Computed values

HSE predicts that the (001) surface of SrSnSiS4 (P21/m) (ending in Sn over S, from the bulk band edges) has an ionization energy of 6.36 eV.
r²SCAN predicts that an Ag3F12Sb(1-10) slab (P-1) (F-terminated, with F and F beneath, from the bulk band edges) has an ionization energy of 8.18 eV.
HSE predicts that the (10-10) surface of Rb3W2Cl9 (P63/mmc) (ending in half a plane of RbCl over 2 Cl, from the bulk band edges) has an ionization energy of 5.22 eV.
r²SCAN predicts that an AlCuSeTe(11-1) slab (Cc) (Te-terminated, with Al, Te and Al beneath, from the bulk band edges) has an ionization energy of 5.16 eV.
r²SCAN+rVV10 predicts that an ordered MgSnAs0.5P1.5(100) slab (C2) (terminated by half a layer of AsP, with MgSn beneath, from the bulk band edges) has an ionization energy of 5.57 eV.
r²SCAN predicts that the (100) surface of Zn8TeSe7 (F-43m) (ending in half a plane of Zn over 4 Se, from the bulk band edges) has an ionization energy of 5.48 eV.
HSE predicts that an AgInSeTe(110) slab (Cc) (Se-terminated, with In, Se and In beneath, from the bulk band edges) has an ionization energy of 5.85 eV.